Computed values

## amorphous In-Ga-Zn-O (In:Ga:Zn = 2:3:1), O atom (bonded to 2 In and 2 Zn; 2.59 Å from the defect) at an O vacancy with one H 2.9 Å away (charge -1; as H on metal; the missing O was bonded to 1 In and 2 Ga; the metals nearest to the vacant site are Ga at 1.4 Å, Ga at 1.6 Å, In at 2.2 Å, Ga at 2.8 Å and Ga at 3.5 Å)
DFT-r2SCAN results
remark: such values missed their lab check; a learned potential made the glass; metals trap two of the electrons, and in HSE06 such forms are almost never as stable as charge +1
NQCC C_Q for ¹⁷O: 1.18 MHz
asymmetry parameter of the nuclear quadrupole interaction: 0.73

## amorphous In-Ga-Zn-O (In:Ga:Zn = 1:4:1), O atom (bonded to 1 In, 1 Ga and 1 Zn at 1.83 to 2.09 Å), quenched structure 5, no defects
LAK on r2SCAN geometries results
remark: such values missed their lab check; a learned potential made the glass
NQCC C_Q for ¹⁷O: 4.84 MHz

## amorphous In-Zn oxide (In:Zn = 1:2), O atom (bonded to 2 In and 1 Zn; 2.78 Å from the defect) at an O vacancy (charge 0; the missing O was bonded to 2 In and 1 Zn; nearest metals Zn at 1.6 Å, In at 1.7 Å, In at 1.8 Å, In at 3.3 Å and Zn at 3.6 Å)
LAK on r2SCAN geometries results
remark: such values missed their lab check; a learned potential made the glass
NQCC C_Q for ¹⁷O: 5.28 MHz

## amorphous oxide of Ga and Zn in the atomic ratio 1:2, O atom (bonded to 2 Ga and 2 Zn; 3.82 Å from the defect) at an O vacancy holding one H (charge -1; as H on metal; the missing O was bonded to 4 Zn; nearest metals Zn at 1.7 Å, Zn at 2.0 Å, Zn at 2.3 Å, Zn at 2.7 Å and Zn at 3.3 Å)
LAK on r2SCAN geometries results
remark: such values missed their lab check; a learned potential made the glass; it may ionize in a larger cell; metals trap two of the electrons, and in HSE06 such forms are almost never as stable as charge +1; includes a lasting rearrangement of the glass
NQCC C_Q for ¹⁷O: 2.81 MHz

## amorphous oxide of In and Ga in the atomic ratio 1:2, O atom (bonded to 1 In and 2 Ga at 1.87 to 2.19 Å), quenched structure 6, no defects
r2SCAN with semicore states results
remark: such values missed their lab check; a learned potential made the glass
NQCC C_Q for ¹⁷O: 5.03 MHz

## amorphous In-Ga-Zn-O (In:Ga:Zn = 4:1:1), O atom (bonded to 3 In and 1 Ga; 2.69 Å from the defect) at an O vacancy holding two H (charge 0; as two H on metals; the missing O was bonded to 3 In; nearest metals In at 2.1 Å, In at 2.2 Å, In at 2.2 Å, In at 3.0 Å and In at 3.4 Å)
DFT-r2SCAN results
remark: such values missed their lab check; a learned potential made the glass
NQCC C_Q for ¹⁷O: -2.67 MHz
asymmetry parameter of the nuclear quadrupole interaction: 0.68

## amorphous oxide of In and Zn in the atomic ratio 1:3, O atom (bonded to 2 In and 1 Zn; 2.60 Å from the defect) at an O vacancy holding one H (charge +1; as H on metal; the missing O was bonded to 3 In and 1 Zn; nearest metals In at 2.0 Å, In at 2.3 Å, Zn at 2.6 Å, In at 2.7 Å and In at 3.6 Å)
LAK on r2SCAN geometries results
remark: such values missed their lab check; a learned potential made the glass
NQCC C_Q for ¹⁷O: -2.91 MHz

## amorphous oxide of In and Ga in the atomic ratio 1:5, O atom (bonded to 2 Ga; to 3 Ga without the defect; 3.04 Å from the defect) at interstitial H (charge +1; as a hydroxyl; nearest metals Ga at 2.3 Å, Ga at 2.5 Å, Ga at 2.5 Å, Ga at 2.7 Å and Ga at 3.2 Å)
HSE06 on r2SCAN geometries results
remark: such values missed their lab check; a learned potential made the glass
NQCC C_Q for ¹⁷O: -5.90 MHz

## amorphous In-Ga-Zn-O (In:Ga:Zn = 3:2:1), O atom (bonded to 3 In, 1 Ga and 1 Zn; 2.83 Å from the defect) at an O vacancy (charge +2; the missing O was bonded to 1 In, 1 Ga and 1 Zn; nearest metals In at 2.2 Å, Ga at 2.5 Å, Zn at 2.7 Å, Zn at 2.7 Å and In at 3.5 Å)
DFT-r2SCAN results
remark: such values missed their lab check; a learned potential made the glass
NQCC C_Q for ¹⁷O: -4.11 MHz
asymmetry parameter of the nuclear quadrupole interaction: 0.51

## amorphous oxide of In and Zn in the atomic ratio 2:1, O atom (bonded to 2 In and 1 Zn; to 2 In and 2 Zn without the defect; 3.03 Å from the defect) at interstitial H (charge -1; as a hydroxyl; nearest metals Zn at 2.4 Å, Zn at 2.7 Å, Zn at 2.7 Å, In at 2.8 Å and In at 2.9 Å)
LAK on r2SCAN geometries results
remark: such values missed their lab check; a learned potential made the glass; it may ionize in a larger cell; metals trap two of the electrons, and in HSE06 such forms are almost never as stable as charge +1; includes a lasting rearrangement of the glass
NQCC C_Q for ¹⁷O: 4.89 MHz

## amorphous oxide of In and Zn in the atomic ratio 1:1, O atom (bonded to 3 In and 1 Zn; 2.84 Å from the defect) at interstitial H (charge -1; as a hydroxyl; nearest metals In at 2.5 Å, In at 2.7 Å, In at 2.8 Å, In at 2.8 Å and In at 3.1 Å)
LAK on r2SCAN geometries results
remark: such values missed their lab check; a learned potential made the glass; it may ionize in a larger cell; metals trap two of the electrons, and in HSE06 such forms are almost never as stable as charge +1; the sign means little, as η is near 1
NQCC C_Q for ¹⁷O: -1.17 MHz

## amorphous oxide of Ga and Zn in the atomic ratio 1:1, O atom (bonded to 2 Ga and 1 Zn; 3.89 Å from the defect) at interstitial H (charge +1; as a hydroxyl; nearest metals Zn at 2.3 Å, Ga at 2.3 Å, Zn at 2.4 Å, Ga at 2.6 Å and Ga at 2.6 Å)
LAK on r2SCAN geometries results
remark: such values missed their lab check; a learned potential made the glass; the sign means little, as η is near 1
NQCC C_Q for ¹⁷O: -4.20 MHz

## amorphous In-Ga-Zn-O (In:Ga:Zn = 1:3:6), O atom (bonded to 2 In, 1 Ga and 1 Zn; 2.96 Å from the defect) at an O vacancy holding one H (charge +1; as H on metal; the missing O was bonded to 3 In and 1 Zn; nearest metals In at 2.2 Å, In at 2.5 Å, Zn at 2.5 Å, In at 2.5 Å and In at 3.0 Å)
HSE06 on r2SCAN geometries results
remark: such values missed their lab check; a learned potential made the glass
NQCC C_Q for ¹⁷O: 2.05 MHz

## amorphous form of In2O3, O atom (bonded to 4 In at 2.15 to 2.24 Å), quenched structure 6, no defects
LAK on r2SCAN geometries results
remark: such values missed their lab check; a learned potential made the glass; the sign means little, as η is near 1
NQCC C_Q for ¹⁷O: -1.78 MHz

## amorphous In-Ga-Zn-O (In:Ga:Zn = 3:1:1), O atom (bonded to 1 In, 1 Ga and 1 Zn; 2.78 Å from the defect) at an O vacancy (charge +2; the missing O was bonded to 2 In and 2 Zn; nearest metals In at 2.0 Å, In at 2.2 Å, Zn at 2.6 Å, Zn at 2.9 Å and Zn at 3.1 Å)
LAK on r2SCAN geometries results
remark: such values missed their lab check; a learned potential made the glass; includes a lasting rearrangement of the glass; the sign means little, as η is near 1
NQCC C_Q for ¹⁷O: 4.11 MHz

## amorphous In-Ga-Zn oxide (In:Ga:Zn = 1:3:2), O atom (neighbours Zn at 1.84 Å (which has 3 O), Ga at 1.94 Å (5 O), In at 2.19 Å (6 O); 2.63 Å from the defect) at interstitial H (charge -1; as H on metal; nearest metals Zn at 1.8 Å, In at 2.0 Å, Zn at 2.0 Å, Ga at 3.1 Å and Zn at 3.6 Å)
DFT-r2SCAN results
remark: such values missed their lab check; a learned potential made the glass; usually not the lowest form at this charge; includes a lasting rearrangement of the glass; the sign means little, as η is near 1
NQCC C_Q for ¹⁷O: -4.02 MHz
asymmetry parameter of the nuclear quadrupole interaction: 0.94

## amorphous form of Ga2O3, O atom (bonded to 4 Ga; 3.53 Å from the defect) at an O vacancy with one H 2.9 Å away (charge -1; as H on metal; the missing O was bonded to 3 Ga; the metals nearest to the vacant site are Ga at 1.3 Å, Ga at 1.6 Å, Ga at 2.6 Å, Ga at 3.5 Å and Ga at 3.5 Å)
LAK on r2SCAN geometries results
remark: such values missed their lab check; a learned potential made the glass; metals trap two of the electrons
NQCC C_Q for ¹⁷O: 2.83 MHz

## amorphous In-Ga-Zn oxide (In:Ga:Zn = 5:1:3), O atom (bonded to 2 In and 1 Zn; to 3 In and 1 Zn without the defect; 3.88 Å from the defect) at interstitial H (charge +1; as a hydroxyl; nearest metals Zn at 2.4 Å, Ga at 2.4 Å, In at 2.4 Å, In at 2.5 Å and Zn at 2.6 Å)
LAK on r2SCAN geometries results
remark: such values missed their lab check; a learned potential made the glass
NQCC C_Q for ¹⁷O: 3.55 MHz

## amorphous oxide of Ga and Zn in the atomic ratio 5:1, O atom (bonded to 3 Ga; 3.54 Å from the defect) at interstitial H (charge +1; as a hydroxyl; nearest metals Ga at 2.5 Å, Ga at 2.6 Å, Ga at 3.1 Å, Ga at 3.4 Å and Ga at 3.5 Å)
HSE06 on r2SCAN geometries results
remark: such values missed their lab check; a learned potential made the glass
NQCC C_Q for ¹⁷O: 5.97 MHz

## amorphous In-Ga-Zn-O (In:Ga:Zn = 10:1:1), O atom (bonded to 2 In and 1 Ga; 3.43 Å from the defect) at interstitial H (charge -1; as a hydroxyl; nearest metals In at 2.5 Å, In at 2.6 Å, In at 2.7 Å, In at 2.7 Å and In at 3.0 Å)
DFT-r2SCAN results
remark: such values missed their lab check; a learned potential made the glass; it may ionize in a larger cell; metals trap two of the electrons, and in HSE06 such forms are almost never as stable as charge +1; includes a lasting rearrangement of the glass
NQCC C_Q for ¹⁷O: -5.04 MHz
asymmetry parameter of the nuclear quadrupole interaction: 0.54

## a-InGaZnO4 (cooling rate 3 K/ps), O atom (bonded to 1 Ga and 3 Zn; to 2 Ga and 2 Zn without the defect; 2.49 Å from the defect) at an O vacancy with one H 3.4 Å away (charge -1; as H on metal; the missing O was bonded to 2 Ga and 2 Zn; the metals nearest to the vacant site are Zn at 1.3 Å, Zn at 1.6 Å, Ga at 2.3 Å, In at 2.8 Å and Ga at 3.2 Å)
DFT-r2SCAN results
remark: such values missed their lab check; a learned potential made the glass; it may ionize in a larger cell; metals trap two of the electrons, and in HSE06 such forms are almost never as stable as charge +1
NQCC C_Q for ¹⁷O: 3.39 MHz
asymmetry parameter of the nuclear quadrupole interaction: 0.44

## amorphous In-Ga oxide (In:Ga = 2:1), O atom (bonded to 4 In at 2.15 to 2.34 Å), defect-free, quenched sample 7
LAK on r2SCAN geometries results
remark: such values missed their lab check; a learned potential made the glass
NQCC C_Q for ¹⁷O: 1.48 MHz

## amorphous In-Ga-Zn-O (In:Ga:Zn = 2:1:1), O atom (bonded to 4 In; 3.46 Å from the defect) at interstitial H (charge -1; as a hydroxyl; nearest metals In at 2.4 Å, Ga at 2.5 Å, In at 2.8 Å, In at 2.8 Å and In at 3.2 Å)
LAK on r2SCAN geometries results
remark: such values missed their lab check; a learned potential made the glass; it may ionize in a larger cell; metals trap two of the electrons, and in HSE06 such forms are almost never as stable as charge +1; includes a lasting rearrangement of the glass
NQCC C_Q for ¹⁷O: 2.38 MHz

## amorphous oxide of In and Zn in the atomic ratio 5:1, O atom (bonded to 3 In at 2.11 to 2.14 Å), quenched structure 6, no defects
r2SCAN with semicore states results
remark: such values missed their lab check; a learned potential made the glass
NQCC C_Q for ¹⁷O: 4.76 MHz

## amorphous In-Ga-Zn-O (In:Ga:Zn = 3:1:2), O atom (bonded to 2 In and 2 Zn; 3.76 Å from the defect) at an O vacancy with one H 4.4 Å away (charge -1; as H on metal; the missing O was bonded to 3 In; the metals nearest to the vacant site are In at 1.5 Å, In at 2.2 Å, Ga at 2.5 Å, In at 2.7 Å and In at 3.5 Å)
HSE06 on r2SCAN geometries results
remark: such values missed their lab check; a learned potential made the glass; it may ionize in a larger cell; metals trap two of the electrons, and in HSE06 such forms are almost never as stable as charge +1; includes a lasting rearrangement of the glass
NQCC C_Q for ¹⁷O: -2.65 MHz

## amorphous oxide of In and Ga in the atomic ratio 1:1, O atom (bonded to 3 In and 1 Ga at 1.88 to 2.56 Å), quenched structure 7, no defects
LAK on r2SCAN geometries results
remark: such values missed their lab check; a learned potential made the glass
NQCC C_Q for ¹⁷O: 3.54 MHz

## amorphous In-Ga-Zn oxide (In:Ga:Zn = 2:1:2), O atom (bonded to 1 In and 3 Zn; 3.35 Å from the defect) at interstitial H (charge -1; as H on metal; nearest metals Zn at 1.6 Å, In at 1.9 Å, Ga at 3.4 Å, Zn at 3.5 Å and Zn at 3.5 Å)
DFT-r2SCAN results
remark: such values missed their lab check; a learned potential made the glass; usually not the lowest form at this charge; the sign means little, as η is near 1
NQCC C_Q for ¹⁷O: -3.22 MHz
asymmetry parameter of the nuclear quadrupole interaction: 0.94

## amorphous In-Ga-Zn-O (In:Ga:Zn = 1:2:1), O atom (bonded to 1 In and 2 Ga; to 2 In and 2 Ga without the defect; 3.30 Å from the defect) at an O vacancy (charge 0; the missing O was bonded to 1 In and 2 Ga; nearest metals Ga at 1.4 Å, Ga at 1.5 Å, In at 3.3 Å, In at 3.4 Å and Ga at 3.5 Å)
HSE06 on r2SCAN geometries results
remark: such values missed their lab check; a learned potential made the glass; includes a lasting rearrangement of the glass
NQCC C_Q for ¹⁷O: 5.26 MHz

## amorphous oxide of Ga and Zn in the atomic ratio 1:5, O atom (bonded to 4 Zn; 3.72 Å from the defect) at an O vacancy (charge 0; the missing O was bonded to 2 Ga and 1 Zn; nearest metals Ga at 1.6 Å, Ga at 1.8 Å, Zn at 2.5 Å, Zn at 3.0 Å and Zn at 3.4 Å)
LAK on r2SCAN geometries results
remark: such values missed their lab check; a learned potential made the glass
NQCC C_Q for ¹⁷O: -1.75 MHz

## amorphous In-Ga-Zn-O (In:Ga:Zn = 2:1:3), O atom (bonded to 2 In, 1 Ga and 1 Zn; 3.01 Å from the defect) at an O vacancy (charge 0; the missing O was bonded to 2 In and 1 Zn; nearest metals In at 2.0 Å, Zn at 2.3 Å, In at 2.6 Å, Zn at 2.6 Å and In at 3.0 Å)
DFT-r2SCAN results
remark: such values missed their lab check; a learned potential made the glass; it may ionize in a larger cell
NQCC C_Q for ¹⁷O: 2.40 MHz
asymmetry parameter of the nuclear quadrupole interaction: 0.45

## amorphous oxide of In and Ga in the atomic ratio 3:1, O atom (bonded to 3 In; 2.61 Å from the defect) at an O vacancy holding one H (charge -1; as H on metal; the missing O was bonded to 2 In and 2 Ga; nearest metals Ga at 1.8 Å, In at 2.3 Å, In at 2.6 Å, Ga at 3.4 Å and Ga at 3.5 Å)
DFT-r2SCAN results
remark: such values missed their lab check; a learned potential made the glass; the structure isn't a minimum in HSE06; it may ionize in a larger cell; metals trap two of the electrons, and in HSE06 such forms are almost never as stable as charge +1; includes a lasting rearrangement of the glass
NQCC C_Q for ¹⁷O: 4.60 MHz
asymmetry parameter of the nuclear quadrupole interaction: 0.34